Simulation summary

Crystal & Space group & System & Method & Remark & Result & experiment \\
\hline
CsLuMg6S8 & R-3m, No. 166 & temperature: 300 & Boltzmann equation in r²SCAN & - & r2SCAN BTE lattice thermal conductivity at room temperature, averaged over x, y and z 8.00 W/mK; smallest principal value of the lattice thermal conductivity tensor at room temperature calculated with the r²SCAN functional 3.21 W/mK; lattice thermal conductivity anisotropy κ_max/κ_min at room temperature (r2SCAN) 3.2; average frequency-normalised phonon broadening at room temperature at the r2SCAN level 1.0 %; r2SCAN BTE coherent share of κ_lat at room temperature 1.80 % & - \\
YCuZn4 & P-6m2 & - & phonons alone in r²SCAN, at 300 K & - & electron MFP at room temperature from r²SCAN 8.9 nm & - \\
AcTa2O6 & P4/mmm, No. 123 & - & r²SCAN+rVV10 & - & heat of formation -3.33 eV/atom & - \\
Ru2ZnGa4Ge & P42/m & - & HSE06 & - & net spin moment 0.00 μB/atom & - \\
NaPb2ReO6(210) surface & Pa-3, No. 205 & - & r2SCAN & perhaps lowered by a distortion & surface energy 0.42 J/m2 & - \\
Al4SnGeTe2 & I-42m, No. 121 & wavelength: 248 & HSE06 with independent particles & - & absorption coefficient α at λ = 248 nm from the HSE06 band structure 160.03 per μm; electronic dielectric constant ε∞ (HSE06, IPA) 9.70 & - \\
YTa3S6(0001) surface & P6322, No. 182 & - & r²SCAN+rVV10 & - & vacuum work function 2.67 eV & - \\
BeSiO3 & Aem2, No. 39 & - & a fit to the RPA's screening (on r²SCAN's bands) & - & screening parameter μ 1.44 Å⁻¹ & - \\
NaCuAl2Te4 & C2/m, No. 12 & - & r²SCAN+rVV10 & - & shear modulus G 12 GPa; Young's modulus (Y) 30 GPa & - \\
Fe5CoB2(113) surface & Amm2, No. 38 & - & r2SCAN & - & surface energy 2.67 J/m2 & - \\
wurtzite BeS & P63mc & - & MPB, on r²SCAN+rVV10 with the gap of HSE06 & - & lower wavelength bound of a waveguide's anomalous-dispersion regime 544 nm & - \\
Sn3SeS2 & Pnma, No. 62 & temperature: 900, bands: hse06, carriers: electrons, doping: 19 & perturbation theory (r²SCAN) & - & AMSET input high-frequency relative permittivity 13.3 & - \\
D022 HfAl3 & - & - & r2SCAN & - & spectral width of the hyperbolic region 0.00 eV; CIE 1976 a,b chroma 5; CIELAB lightness 78; redness (a*) -3; b* color value (+ yellow, − blue) -4; minimum ħω_p over polarizations 4.74 eV & - \\
NiCr2O7 & P-1, No. 2 & - & r²SCAN+U & the magnetic order is undecided & max. atomic moment 1.67 Bohr magnetons; saturation magnetic polarisation Js 0.00 T; E(lowest non-FM order) − E(FM) 0.0 meV per magnetic atom & - \\
Na2InHf2O2N3 & R-3m, No. 166 & temperature: 300 & HSE06 & - & highest principal lattice thermal conductivity at room temperature from the Peierls–Boltzmann equation with the HSE06 hybrid functional 16.39 W/mK; HSE06-BTE average κ_lat at room temperature with no isotope scattering 11.90 W/mK; four-phonon scattering fraction for heat-carrying phonons at room temperature (BTE, HSE06) 8.6 %; Λ at κ_cum/κL = 0.5 (HSE06 phonon BTE, 300 K) 23.0 nm; a-axis lattice thermal conductivity at room temperature (BTE, HSE06) 16.39 W/mK; BTE-calculated LTC along the b axis at room temperature using HSE06 16.39 W/mK & - \\
SiC3 & Pnnm, No. 58 & - & r²SCAN+rVV10 & - & reflectance contrast between polarisations at 1064 nm 71 points & - \\
Ba15O14 & R-3m & - & optB86b-vdW & - & volume 22.1 Å³ per atom & - \\
ScMg2AlB8 & P6/mmm, No. 191 & - & phonons alone in r²SCAN, at 300 K & - & electron MFP at room temperature from r²SCAN 23.5 nm & - \\
Au5CdSi & P4/mmm, No. 123 & - & r2SCAN & - & shear modulus G 27 GPa; Young's modulus (Y) 75 GPa & - \\
Cu2CdPtO4 & C2/m, No. 12 & - & r²SCAN+rVV10 & - & B0 140 GPa & - \\
Ag4Ni2(TeO6)(TeO3) & Cm, No. 8 & - & r²SCAN+U & - & density ρ 6.70 g/cm^3; energy above the lowest-energy combination of other phases 44 meV per atom & - \\
LaAgZnTeO6 & P21, No. 4 & - & r2SCAN & - & B0 141 GPa & - \\
BaB2C16 & C2/m & - & r2SCAN & - & volume 13.5 Å³ per atom & - \\
SrGa2N2 & R-3m & (10-14) surface & r2SCAN & - & valence band maximum below the vacuum level 2.70 eV & - \\
HgAs2(110) surface & I4122, No. 98 & - & r2SCAN & - & surface energy 0.31 J/m2 & - \\
Li2BaTb2Sc2Te6 & R-3m & - & r2SCAN & 4f moments left out & net spin moment 0.00 μB/atom & - \\
low-temperature phase MnBi(21-30) surface & - & - & r2SCAN & - & vacuum work function 4.22 eV & - \\
GeSiC2 & P-4m2, No. 115 & temperature: 300 & Boltzmann equation in r²SCAN+rVV10 & - & average lattice thermal conductivity at room temperature (r2SCAN+rVV10) 241.8 W/mK; minimum over directions of the lattice thermal conductivity κl at room temperature from r2SCAN Boltzmann transport 205.80 W/mK; κL anisotropy (max/min) at room temperature from the r²SCAN phonon BTE 1.26; mean relative phonon linewidth at room temperature (BTE, r2SCAN) 0.20 %; r2SCAN BTE coherent share of κ_lat at room temperature 0.00 % & - \\
Ga(100) surface & Pnnm, No. 58 & - & r2SCAN & - & surface energy 0.50 J/m2 & Ga (Cmce): mean surface energy 0.77 J/m² (293 K) \\
LiGaP2S6 & R3, No. 146 & - & r2SCAN & - & volume 20.8 Å³ per atom & - \\
Hg2CdZnS4 & I-42m, No. 121 & temperature: 300 & Boltzmann equation in r²SCAN+rVV10 & - & r2SCAN BTE lattice thermal conductivity at room temperature, averaged over x, y and z 1.04 W/mK; minimum over directions of the lattice thermal conductivity κl at room temperature from r2SCAN Boltzmann transport 0.65 W/mK; κL anisotropy (max/min) at room temperature from the r²SCAN phonon BTE 1.89; mean relative phonon linewidth at room temperature (BTE, r2SCAN) 4.05 %; r2SCAN BTE coherent share of κ_lat at room temperature 13.11 % & - \\
Li15Mg9Pd11AgSn12 & P3m1 & wavelength: 633, thickness: 10 & r²SCAN+rVV10, for the best-conducting or the mean polarisation & - & first plasmon energy Ep (best-conducting or mean polarisation) 2.14 eV & - \\